DFT-r2SCAN run on monoclinic Ga1 O3 Y1 (space group C2/c, monoclinic) finished: isochoric specific heat at 298 K = 0.466 J/(g K)
DFT-r2SCAN run on rhombohedral In1 O6 Sb1 Zn2 (space group R3, rhombohedral) finished: isochoric specific heat at 298 K = 0.418 J/(g K)
DFT-r2SCAN run on LaZnPO (space group P4/nmm) finished: isochoric specific heat at 298 K = 0.354 J/(g K)
DFT-r2SCAN run on orthorhombic antiperovskite Ca3PN finished: isochoric specific heat at 298 K = 0.671 J/(g K)
DFT-r2SCAN run on orthorhombic Cl1 Ho1 O3 Te1 (space group Pnma, orthorhombic) finished: isochoric specific heat at 298 K = 0.326 J/(g K)
r2SCAN+U run on A-site-ordered perovskite ErCu3Fe4O12 finished: isochoric specific heat at 298 K = 0.491 J/(g K)
DFT-r2SCAN run on orthorhombic Mn1 N3 Sr3 (space group Cmcm, orthorhombic) finished: isochoric specific heat at 298 K = 0.408 J/(g K)
DFT-r2SCAN run on rhombohedral As4 Ga4 S1 Zn1 (space group R3m, rhombohedral) finished: isochoric specific heat at 298 K = 0.341 J/(g K)
DFT-r2SCAN run on orthorhombic Ag6 Ba1 O4 (space group Pnna, orthorhombic) finished: isochoric specific heat at 298 K = 0.289 J/(g K)
DFT-r2SCAN run on monoclinic O8 Ru3 Sr2 (space group C2/m, monoclinic) finished: isochoric specific heat at 298 K = 0.418 J/(g K)
DFT-r2SCAN run on monoclinic Li4 O6 Pb1 Sn1 (space group C2, monoclinic) finished: isochoric specific heat at 298 K = 0.534 J/(g K)
DFT-r2SCAN run on monoclinic Cu2 Ga2 S1 Se3 (space group C2, monoclinic) finished: isochoric specific heat at 298 K = 0.348 J/(g K)